(cyclopentadienyl)tris(dimethylamido)hafnium adsorbed on a full inhibitor layer of hexafluoroacetylacetone (enol) (bound by Hhfac + NH2* → C5HO2F6* + NH3; 1.7 per nm²) on amorphous Si3N4 surface with 4.3 NH2 nm⁻² and 4.3 NH nm⁻² (cell footprint 1.16 nm², gas pressure set to 10 Pa) was studied in transition-state theory on optB88-vdW//r2SCAN+rVV10 (remark: not checked against measurements; one patch of a glass that a learned potential made; the slab has a lower form; with estimated vibrations), where its log10 of the equilibrium fractional coverage by the intact molecule, ignoring reactions (250 °C) equals -7.2.

An H atom (neighbours Zn at 1.72 Å (which has 3 O), In at 1.91 Å (5 O); nearest O at 2.80 and 2.87 Å) at an O vacancy holding one H (charge -1; as H on metal; the missing O was bonded to 2 In and 2 Zn; nearest metals Zn at 1.9 Å, In at 2.0 Å, In at 2.5 Å, Zn at 2.8 Å and In at 3.5 Å) in amorphous InGaZnO4 generated with a cooling rate of 270 K/ps was studied in LAK on r2SCAN geometries (remark: such values missed their lab check, which had only other elements; a learned potential made the glass; metals trap two of the electrons, and in HSE06 such forms are almost never as stable as charge +1; includes a lasting rearrangement of the glass), where its quadrupole coupling C_Q of ²H equals 0.044 MHz and its field-gradient asymmetry η equals 0.73.

Within PBEsol ΔSCF on r2SCAN geometries, an N atom (bonded to 3 Ti at 2.10 to 2.15 Å and 2 Zr at 2.15 to 2.19 Å; 3.6 Å from the defect's centre; 1.3 Å outside the electrode's outer plane that the polarization points towards) at Al on Ti's site (in the electrode's outer plane that the polarization points towards) in a stack of orthorhombic Hf0.5Zr0.5O2 sandwiched between two TiN(111) electrodes (remark: atoms' shifts narrowly missed their lab check; one small model of the interface; includes a wider rearrangement of the stack; atoms move off their sites; the stack's own moments are left out) is found to have a core-level N 1s binding-energy shift (relative to the same atom without the defect) of -0.36 eV, an initial-state part of the N 1s shift (relative to the same atom without the defect) of -0.32 eV and a final-state (screening) part of the N 1s shift (relative to the same atom without the defect) of -0.04 eV.

monoclinic (P21/c) Hf0.5Zr0.5O2 with Gd on 6.25% of the cation sites and compensating vacancies on 1.56% of the O sites (clamped to the polar phase's (001) plane at 0% biaxial strain, in its own lowest orientation, one quasi-random Hf15Zr15Gd2O63 cell) was studied in LDA (remark: not checked against measurements), where its mean static permittivity (at fixed strain) equals 18.1, its static permittivity normal to the film (at fixed strain, with its long axis along the film's normal and its twofold axis in the film's plane) equals 15.4, its mean optical permittivity equals 5.08, its lowest principal static permittivity (at fixed strain) equals 15.1, its middle principal static permittivity (at fixed strain) equals 19.1 and its highest principal static permittivity (at fixed strain) equals 20.0.

the dissociation of CHClI2 into CHI2 and Cl in the gas phase was studied in ωB97M-V//ωB97X-D3(BJ) (remark: not checked against measurements), where its bond dissociation energy at 0 K equals 3.15 eV.

the gas-phase dissociative electron attachment e⁻ + SiCl2(NCMe) → SiCl(NCMe)⁻ + Cl (NCMe: acetonitrile) was studied in r2SCAN-D4//ωB97X-D3(BJ) (remark: not checked against measurements), where its thermochemical threshold energy at 0 K equals 2.41 eV.

HBr/C54-TiSi2(001), clean surface (coverage 0.64 × 10¹⁴ cm⁻², molecular state) was studied in RPBE (remark: the thin slab distorts; the surface is metastable, as it has a lower form; at best metastable, as a reacted form is lower in r2SCAN+rVV10), where its shortest bond from adsorbate Br to surface Ti equals 2.89 Å.

perovskite BaTiO3 with 4 Zr for Ti in 8 formula units (one quasi-random cell, stress-free, space group Cc, pseudocubic axes a ≤ b ≤ c, single domain at 0 K and fixed strain) was studied in r2SCAN+rVV10 with PBEsol's Born charges and ε∞ (remark: this method missed its lab check; the cell is polar, so this may be a frozen ferroelectric's response), where its lowest principal static permittivity equals 62.7, its middle principal static permittivity equals 71.6 and its highest principal static permittivity equals 74.6.

an adlayer of CN on Si-terminated MnP-type RhSi(011) (axes b < a < c) (1.58 nm² cell) was studied in rev-vdW-DF2, where its work function (10.1 per nm²) equals 8.72 eV and its mean Bader charge per adsorbate (10.1 per nm²) equals -0.67 e.

Within RPBE//r2SCAN+rVV10, the ligand transfer O* + NbCl5 → O-NbCl4* + Cl*, which hands Cl to a top Mo atom (originally bonded to 6 O) on bare α-MoO3(010) (1.29 nm² cell) (remark: not checked against measurements; no saddle was found; the slab may be too thin) is found to have an activation barrier (from the adsorbed state) of 1.33 eV and an overall barrier (largest rise from any state to a later one) of 1.82 eV.

Within r2SCAN, an In atom (bonded to 5 O; 2.85 Å from the defect) at interstitial H (charge -1; as a hydroxyl; nearest metals In at 2.5 Å, In at 2.8 Å, In at 2.8 Å, Ga at 2.8 Å and Zn at 2.9 Å) in a-In–Ga–Zn–O with cation ratio In:Ga:Zn = 10:1:1 (remark: such values missed their lab check, which had only other elements; a learned potential made the glass; it may ionize in a larger cell; metals trap two of the electrons, and in HSE06 such forms are almost never as stable as charge +1; includes a lasting rearrangement of the glass) is found to have a quadrupole coupling C_Q of ¹¹⁵In of 256 MHz and a field-gradient asymmetry η of 0.48.

Within r2SCAN, the recoil ejection of O from the surface of initially bare TiN(100), then modified (N replaced by O: 5.6 per nm²) (O recoil perpendicular to and away from the surface, site 0.16 Å below the outermost atom, 5 O–Ti surface bonds, cell area 0.71 nm², 0 K) (remark: not checked against measurements) is found to have a frozen-atom removal energy (to take neutral O far away with every atom frozen) of 8.21 eV.

An F atom (bonded to Ir of the surface; one of 3 alike) of reacted ClF3 (split into Cl (on Ir) and 3 × F (on Ir)) on (2×2)-O_fcc/Ir(111) at θ_O = 0.25 (adsorbate coverage of 0.98 per nm²) was studied in r2SCAN ΔSCF on r2SCAN+rVV10 geometries (remark: its lab check passed, but had no case like this; other products may be lower), where its core-level F 1s binding energy (from the Fermi level, calibrated to one measured line) equals 681.82 eV.

an isolated neutral Zr–Rh atom pair (state: lowest found, energy reference: free atoms) was studied in scalar-relativistic MP2 (remark: not checked against measurements), where its interaction energy (0.45 Å apart) equals 3614.1 eV, its interaction energy (0.5 Å apart) equals 2610.3 eV, its interaction energy (0.6 Å apart) equals 1475.7 eV, its interaction energy (0.7 Å apart) equals 880.4 eV, its interaction energy (0.8 Å apart) equals 523.3 eV and its interaction energy (0.9 Å apart) equals 306.6 eV.

Within optB88-vdW//rev-vdW-DF2, the reaction SiI3OH* → SiI2OH* + I* on Si-terminated Mo3Si(110) (remark: not checked against measurements) is found to have a reaction energy (each species adsorbed separately) of -0.52 eV.

the gas-phase reaction MoO2Br2 + SiH3N(CH3)2 → MoO2(N(CH3)2)Br + SiH3Br was studied in ωB97M-V//ωB97X-D3(BJ) (remark: not checked against measurements), where its reaction enthalpy at 298 K equals -25.4 kJ/mol, its Gibbs energy of reaction at 100 °C and 1 bar equals -21.6 kJ/mol, its Gibbs energy of reaction at 200 °C and 1 bar equals -20.4 kJ/mol, its Gibbs energy of reaction at 300 °C and 1 bar equals -19.2 kJ/mol and its Gibbs energy of reaction at 400 °C and 1 bar equals -18.0 kJ/mol.